With r²SCAN, we obtain for ScCoSi [Pnma] a formation energy from the elements of -0.74 eV per atom.
With r²SCAN, we obtain for PaV$_{44}$ [I4/mmm] a mass per unit volume of 6.78 g/cc, a formation energy ΔE$_{cp}$ relative to the most competing phases of -2 meV atom⁻¹, an atomisation energy per atom of 4.68 eV per atom and a density of states at the Fermi level of 1.50 per eV per atom.
With r²SCAN, we obtain for Co2TiSi [Fm-3m] a modulus of elasticity in shear of 117 GPa and an E of 298 GPa.
With HSE06, we obtain for ZnAlPS [Pca2$_1$] a theoretical minimum vertical gap between the valence and conduction bands of 3.59 eV.
With PBEsol, we obtain for TaNb$_2$O$_3$ [P4/mmm] a formation energy from the elements of -2.11 eV per atom.
With r²SCAN, we obtain for CaN$_2$ [I4/mmm] a magnetic moment of 0.00 μB/atom.
Calculations on a (120)-oriented surface of HfZr$_2$Si [P4$_2$/n] with r²SCAN yield a surface energy per unit area of 1.92 J m-2.
Calculations on Mg$_{12}$Cu$_2$Zn$_7$ [P$\bar{3}$] with r²SCAN yield a magnetic moment of 0.00 μB/atom.